DFT results

Calculations on Mo2Ti2S3Te5 [P3m1] with vdW-DF2 yield an electronic DOS in a window of about ±0.4 eV centered on the Fermi energy of 0.490 states/eV per atom.
Calculations on Mg3S2Te [P-3m1] with HSE06 yield a calculated lowest direct bandgap of 1.772 eV.
With r²SCAN+rVV10, we obtain for C18H4F4N4S4 [P-1] (at 1 GPa) a calculated band gap of 1.11 eV.
With SG4, we obtain for barium calcium cadmium phosphide (BaCaCdP2) [Cmc21] a formation energy per atom of -0.93 eV/atom.